First-principles data

## monoclinic FeLi₂S₂ [P2₁/m]
DFT-r2SCAN results
volumetric mass density: 2.71 g/cm³
decomposition energy (negative if stable): 23 meV/atom
atomisation energy per atom: 3.85 eV/atom

## monoclinic AuSe₂Y [C2/m]
r2SCAN+rVV10 results
volumetric mass density: 6.57 g/cm³
atomisation energy per atom: 4.65 eV/atom

## trigonal Br₉Sb₂Tl₃ [P321]
DFT-PBE results
volumetric mass density: 4.72 g/cm³
decomposition energy (negative if stable): 10 meV/atom
atomisation energy per atom: 2.44 eV/atom

## triclinic CoHgMgO₆W [P1]
r2SCAN+U results
volumetric mass density: 6.99 g/cm³
decomposition energy (negative if stable): 147 meV/atom

## hexagonal AsMnRh [P6̄2m]
DFT-PBE results
volumetric mass density: 8.72 g/cm³
decomposition energy (negative if stable): 16 meV/atom
atomisation energy per atom: 4.52 eV/atom
density of states at the Fermi level: 0.52 per eV per atom

## rhombohedral CaLuRh₃Si [R3m], non-spin-polarized
DFT-r2SCAN results
volumetric mass density: 9.08 g/cm³
atomisation energy per atom: 5.45 eV/atom
density of states at the Fermi level: 0.41 per eV per atom

## Rb2Tl5Mn2F11 [Amm2]
DFT-r2SCAN results
volumetric mass density: 6.59 g/cm³
decomposition energy (negative if stable): 55 meV/atom
atomisation energy per atom: 3.79 eV/atom

## tetragonal O₃W [P4/ncc]
DFT-PBE results
volumetric mass density: 6.77 g/cm³
decomposition energy (negative if stable): 5 meV/atom
atomisation energy per atom: 6.61 eV/atom
measured: O3W (P21/c): density 7.27 g/cm³ (X-ray density), cohesive energy 2439.8 kJ/mol (atomisation enthalpy at 298 K)

## orthorhombic As₂Cs₂Pd [Cmcm]
r2SCAN+rVV10 results
volumetric mass density: 5.23 g/cm³
atomisation energy per atom: 3.08 eV/atom

## PdTiF8 [C2]
DFT-r2SCAN results
volumetric mass density: 4.05 g/cm³
decomposition energy (negative if stable): 11 meV/atom
atomisation energy per atom: 4.06 eV/atom

## Ir2FeAl [P4/mmm]
DFT-r2SCAN results
volumetric mass density: 14.36 g/cm³
decomposition energy (negative if stable): 15 meV/atom
atomisation energy per atom: 6.23 eV/atom
density of states at the Fermi level: 0.27 per eV per atom

## cubic AuHfIn [F4̄3m]
DFT-PBE results
volumetric mass density: 11.97 g/cm³
decomposition energy (negative if stable): -20 meV/atom
atomisation energy per atom: 4.32 eV/atom

## trigonal C₄Ta₃W [P3m1]
DFT-r2SCAN results
volumetric mass density: 14.64 g/cm³
decomposition energy (negative if stable): 71 meV/atom
atomisation energy per atom: 8.28 eV/atom
density of states at the Fermi level: 0.33 per eV per atom

## Ca2MgSi2O7 [P21/c]
DFT-r2SCAN results
volumetric mass density: 3.07 g/cm³
decomposition energy (negative if stable): 20 meV/atom
atomisation energy per atom: 6.15 eV/atom
measured: Ca2MgSi2O7 (akermanite, P-421m): density 2.94 g/cm³ (from specific gravity)

## monoclinic Al₃Li₃Ni₄O₁₀ [P2/m]
r2SCAN+U results
volumetric mass density: 4.81 g/cm³
decomposition energy (negative if stable): 10 meV/atom

## hexagonal Au₂Cr [P6/mmm]
DFT-PBE results
volumetric mass density: 14.18 g/cm³
decomposition energy (negative if stable): 126 meV/atom
atomisation energy per atom: 3.28 eV/atom
density of states at the Fermi level: 0.35 per eV per atom

## tetragonal AlNiSi [I4/mmm], non-spin-polarized
DFT-r2SCAN results
volumetric mass density: 4.58 g/cm³
atomisation energy per atom: 4.73 eV/atom
density of states at the Fermi level: 0.254 per eV per atom

## V6MoGe6 [P6/mmm]
DFT-r2SCAN results
volumetric mass density: 7.26 g/cm³
decomposition energy (negative if stable): 71 meV/atom
atomisation energy per atom: 4.65 eV/atom
density of states at the Fermi level: 0.72 per eV per atom

## pre-perovskite PbTiO3 [I4/m]
r2SCAN+rVV10 results
volumetric mass density: 6.98 g/cm³
decomposition energy (negative if stable): 21 meV/atom
atomisation energy per atom: 5.89 eV/atom
measured: PbTiO3 (P4mm): density 7.9 g/cm³ (single crystal)

## rhombohedral HfLi₂O₆Te [R3]
r2SCAN+rVV10 results
volumetric mass density: 6.58 g/cm³
decomposition energy (negative if stable): -11 meV/atom
atomisation energy per atom: 5.33 eV/atom

## hexagonal GeHfRh [P6̄2m]
DFT-r2SCAN results
volumetric mass density: 12.02 g/cm³
decomposition energy (negative if stable): 9 meV/atom
atomisation energy per atom: 6.15 eV/atom
density of states at the Fermi level: 0.57 per eV per atom

## tetragonal Li₂NdSb₂ [P4/nmm]
DFT-r2SCAN results
volumetric mass density: 5.69 g/cm³
decomposition energy (negative if stable): 139 meV/atom
density of states at the Fermi level: 0.17 per eV per atom

## monoclinic NaS₂Sb [Cc]
r2SCAN+rVV10 results
volumetric mass density: 3.54 g/cm³
decomposition energy (negative if stable): 18 meV/atom
atomisation energy per atom: 3.31 eV/atom
measured: NaS2Sb (β, NaCl type, high-temperature modification, Fm-3m): density 3.54 g/cm³ (directly measured, not X-ray density)

## orthorhombic AlAuGd [Pnma]
DFT-r2SCAN results
volumetric mass density: 9.97 g/cm³
decomposition energy (negative if stable): -36 meV/atom
atomisation energy per atom: 4.50 eV/atom
density of states at the Fermi level: 0.48 per eV per atom

## monoclinic InNaO₆Si₂ [C2/c]
DFT-PBE results
volumetric mass density: 3.97 g/cm³
decomposition energy (negative if stable): -14 meV/atom
atomisation energy per atom: 5.49 eV/atom
measured: density 4.13 g/cm³ (pyroxene, calculated from X-ray cell)

## trigonal Mg₃PdSb₄Y₂ [P3̄m1]
r2SCAN+rVV10 results
volumetric mass density: 5.14 g/cm³
decomposition energy (negative if stable): 82 meV/atom
atomisation energy per atom: 3.80 eV/atom

## orthorhombic LiO₄PbV [Fdd2]
DFT-r2SCAN results
volumetric mass density: 5.82 g/cm³
decomposition energy (negative if stable): 82 meV/atom
atomisation energy per atom: 5.09 eV/atom

## cubic Mg₂PPd [F4̄3m]
DFT-r2SCAN results
volumetric mass density: 4.68 g/cm³
atomisation energy per atom: 2.93 eV/atom
density of states at the Fermi level: 0.63 per eV per atom

## cubic Au₂BPd₆ [Fm3̄m]
DFT-r2SCAN results
volumetric mass density: 13.03 g/cm³
atomisation energy per atom: 4.39 eV/atom
density of states at the Fermi level: 0.29 per eV per atom

## trigonal Bi₂O₆Sr [P3̄1m]
r2SCAN+rVV10 results
volumetric mass density: 7.03 g/cm³
decomposition energy (negative if stable): 34 meV/atom
atomisation energy per atom: 4.23 eV/atom

## raspite (O₄PbW) [P2₁/c]
DFT-r2SCAN results
volumetric mass density: 8.31 g/cm³
decomposition energy (negative if stable): -62 meV/atom
atomisation energy per atom: 5.77 eV/atom
measured: density 8.47 g/cm³ (raspite)

## B1 AgCl
r2SCAN+rVV10 results
volumetric mass density: 5.72 g/cm³
decomposition energy (negative if stable): -49 meV/atom
atomisation energy per atom: 2.91 eV/atom
measured: density 5.56 g/cm³ (single crystal, 293 K), cohesive energy 127 kcal/mol (six-coordinate structure)